Q: What does r2SCAN meta-GGA give for Ge2 Si1 in No. 8?
A: The lattice constant a is 20.44 Å, the b-axis lattice constant is 3.936 Å, the c lattice constant is 6.500 Å and the β (conventional cell) is 90.01 degrees.

Q: What does HISS give for Pd5 Se4 in No. 14?
A: The DOS within ~0.4 eV of EF is 0.313 states/eV per atom.

Task: estimate the vdW-DF3-opt1 result for the (100) surface of SrAuZn3 in I4mm (8.5 Å film) (remark: doubtful: it includes the strain energy of another functional's geometry).
Answer: surface formation energy 0.95 J/m^2

Task: estimate the r2SCAN meta-GGA result for Nb substituting for Ta in La2TaIr3Si4 in P-4m2 (1 in 4).
Answer: substitution energy E_sub -0.11 eV